HSE06@PBE predicts that a two-dimensional (2D) nanosheet of monoclinic InGaSe2 (space group Cm) (layer number N = 1) (remark: doubtful) has an electron affinity of 3.91 eV.

GGA-PBE predicts that a (100)-oriented surface of tetragonal Ga2InPAs2 (space group I-4m2) (4.0 Å thick layer) has an electron affinity of 3.77 eV.

HSE06@PBE gives a two-dimensional (2D) nanosheet of rhombohedral Sn3SSe5 (space group R3) (layer number N = 1) (remark: doubtful) an electron affinity of 5.08 eV.

HSEsol gives a two-dimensional (2D) nanosheet of Mo2WS3Se3 (remark: doubtful) an electron affinity of 4.24 eV.

HSE06@PBE gives a (010)-oriented surface of cotunnite-type calcium hydride (space group Pnma) (5.4 Å thick layer) an electron affinity of 0.88 eV.

HSE06@PBE predicts that a (110)-oriented surface of thortveitite-type indium disilicate (15.7 Å thick layer) has an electron affinity of 4.75 eV.

revTPSS predicts that a two-dimensional (2D) nanosheet of rhombohedral CdSnS2 (space group R3m) (2 ML) (remark: doubtful) has an electron affinity of 5.49 eV.

Measurements on Al2O3 (amorphous) find an electron affinity of 3 eV. PBEsol+D3 predicts that a (100)-oriented surface of theta-aluminium oxide (5.8 Å thick layer) has an electron affinity of 3.08 eV.

As measured, the (110) surface of AlSb (F-43m) has an electron affinity of 3.65 eV (single crystal, (110) face, photoelectric threshold minus gap). rVV10 gives a (110)-oriented surface of cubic AlSb (aluminum antimonide) (space group F-43m) (11.0 Å thick layer) an electron affinity of 4.22 eV.

HSE gives a two-dimensional (2D) nanosheet of BiSbSeTe2 (remark: doubtful) an electron affinity of 4.41 eV.

r²SCAN gives a (110)-oriented surface of zincblende aluminium phosphide (space group F-43m) (7.7 Å thick layer) an electron affinity of 4.35 eV.

Measurements on GaSe (phase not stated) find an electron affinity of 3.35 eV. LDA gives a sheet of δ-GaSe (space group P63mc) (3 layers) an electron affinity of 4.50 eV.

GGA-PBEsol predicts that the (100) surface of SnGeO4 (space group I-4m2) (3.9 Å film) has an electron affinity of 5.30 eV.

GGA-PBEsol gives a (110)-oriented surface of BC8 tin (H-passivated thin film, t = 8.4 Å) an electron affinity of 4.31 eV.

GGA-PBEsol predicts that a (010)-oriented surface of triclinic La3SiI5 (space group P-1) (8.7 Å thick layer) has an electron affinity of 3.46 eV.

r2SCAN+D3(BJ) gives a two-dimensional (2D) nanosheet of monoclinic HfPtS2Se2 (space group Pm) (2 ML) (remark: doubtful) an electron affinity of 4.83 eV.

r²SCAN predicts that a (11-20)-oriented surface of rhombohedral Sc2CSe (space group R3m) (11.4 Å thick layer) has an electron affinity of 2.22 eV.

LDA gives a sheet of Ga2TeSe (space group Cm) (1 layer) (remark: doubtful) an electron affinity of 3.85 eV.

GGA-PBEsol gives a (010)-oriented surface of monoclinic Mg2Zn4S3Te3 (space group Cm) (12.4 Å thick layer) an electron affinity of 3.69 eV.

GGA-PBE predicts that a two-dimensional (2D) nanosheet of Bi2ScSbSe2Te4 (remark: doubtful) has an electron affinity of 4.53 eV.

r²SCAN gives a (111)-oriented surface of cubic argentous oxide (10.9 Å thick layer) an electron affinity of 4.52 eV.

r²SCAN gives substitutional Ge on the Sb site (6-fold site) in a sheet of Sb2Se3 (antimony(III) selenide) (12.5% Ge doping) (remark: doubtful) an electron affinity of 5.02 eV.

GGA-PBEsol predicts that the (100) surface of Ga3AsSb2 (space group I-4m2) (4.2 Å film) has an electron affinity of 4.08 eV.

When SiO2 (phase not stated) is measured, the electron affinity is 0.9 eV. PBEsol+D3 predicts that the (110) surface of orthorhombic tridymite (SiO2) (space group C2221) (4.4 Å film) has an electron affinity of 2.31 eV.

BLYP gives a (010)-oriented surface of monoclinic ScAlN2 (space group C2/m) (6.0 Å thick layer) an electron affinity of 2.02 eV.

HSEsol predicts that a two-dimensional (2D) nanosheet of Sn2Pt2S4TeSe3 (remark: doubtful) has an electron affinity of 4.68 eV.

revTPSS predicts that a (010)-oriented surface of monoclinic InGa3As4 (space group Cm) (6.2 Å thick layer) has an electron affinity of 4.37 eV.

LDA gives a (11-20)-oriented surface of rhombohedral aluminium carbide (8.4 Å thick layer) an electron affinity of 3.97 eV.

PBE+D3(BJ) predicts that a sheet of SnPtSe4 (space group P2/m) (2 layers) has an electron affinity of 4.64 eV.

r²SCAN predicts that the (010) surface of Ge2Sc2SeTe4 (space group Cm) (11.5 Å film) has an electron affinity of 3.78 eV.

revPBE predicts that a (11-20)-oriented surface of trigonal CaGaGeH (space group P3m1) (4.2 Å thick layer) has an electron affinity of 3.34 eV.

MS2 predicts that a two-dimensional (2D) nanosheet of BN (boron nitride) has an electron affinity of 0.98 eV.